PBEsol on r2SCAN geometries run on tantalum heminitride (Ta2N) in P-31m, no. 162, dissolved Cu, rich limits set by the pure elements or spontaneous vacancies, ignoring other compounds (remark: the same calculation in r2SCAN missed its lab check) finished: equilibrium activation energy of diffusion by Ta vacancies, from its most stable site (Ta-rich) = 5.92 eV, equilibrium activation energy of diffusion by Ta vacancies, from its most stable site (N-rich) = 4.33 eV
r2SCAN meta-GGA run on tantalum(III) nitride (TaN) in P-6m2, no. 187, dissolved Al, rich limits set by the pure elements or spontaneous vacancies, ignoring other compounds (remark: this method missed its lab check; this route is in doubt) finished: equilibrium activation energy of diffusion by Ta vacancies, from its most stable site (Ta-rich) = 6.40 eV, equilibrium activation energy of diffusion by Ta vacancies, from its most stable site (N-rich) = 3.74 eV
r2SCAN meta-GGA run on tantalum(IV) carbide (TaC) in Fm-3m, no. 225, dissolved Cu, rich limits set by the pure elements or spontaneous vacancies, ignoring other compounds (remark: this method missed its lab check) finished: equilibrium activation energy of diffusion by Ta vacancies, from its most stable site (Ta-rich) = 7.12 eV, equilibrium activation energy of diffusion by C vacancies, from its most stable site (Ta-rich) = 2.74 eV, equilibrium activation energy of diffusion by Ta vacancies, from its most stable site (C-rich) = 6.18 eV, equilibrium activation energy of diffusion by C vacancies, from its most stable site (C-rich) = 4.33 eV
RPBE on r2SCAN geometries run on Ta2C in P-3m1, dissolved W, rich limits set by the pure elements or spontaneous vacancies, ignoring other compounds (remark: the same calculation in r2SCAN missed its lab check) finished: equilibrium activation energy of diffusion by Ta vacancies, from its most stable site (Ta-rich) = 8.76 eV, equilibrium activation energy of diffusion by Ta vacancies, from its most stable site (C-rich) = 7.76 eV
optB86b-vdW on r2SCAN geometries run on TaSi2 in P6222, dissolved Co, rich limits set by the pure elements or spontaneous vacancies, ignoring other compounds (remark: the same calculation in r2SCAN missed its lab check; this route is in doubt) finished: equilibrium activation energy of diffusion by Ta vacancies, from its most stable site (Ta-rich) = 9.69 eV, equilibrium activation energy of diffusion by Ta vacancies, from its most stable site (Si-rich) = 6.61 eV
PBEsol on r2SCAN geometries run on Ta4N3 in I4/mmm, dissolved W, an ordered alloy, rich limits set by the pure elements or spontaneous vacancies, ignoring other compounds (remark: the same calculation in r2SCAN missed its lab check; this route is in doubt) finished: equilibrium activation energy of diffusion by Ta vacancies, from its most stable site (Ta-rich) = 4.99 eV, equilibrium activation energy of diffusion by Ta vacancies, from its most stable site (N-rich) = 3.98 eV